Computed values

formula & system & theory & remark & result \\
\hline
Al substituting for Co at the coincidence interface of Si-terminated CoSi2(111) with N-terminated WC-type TaN(0001) & one solute atom per 0.86 nm², matched at 7:12 surface cells, rotated by 10.9°, TaN strained by -2.2% and -2.2% & r2SCAN & not checked against measurements; an idealized interface, with no sites tried inside the TaN; a lower structure may exist; the clean interface may be only metastable; the conductor would break within itself first; the fracture surfaces are metastable & free-surface segregation energy from a substitutional site in bulk CoSi2 (negative if bound) (solute on the TaN fracture surface) -3.26 eV \\
S substituting for Co at the coincidence interface of Si-terminated CoSi2(111) with bcc Ta(110) & one solute atom per 1.22 nm², matched at 5:8 surface cells, rotated by 24.7°, Ta strained by 0.5% and -1.5% & r2SCAN & not checked against measurements; an idealized interface, with no sites tried inside the Ta; the conductor would break within itself first & free-surface segregation energy from a substitutional site in bulk CoSi2 (negative if bound) (solute on the Ta fracture surface) -4.24 eV \\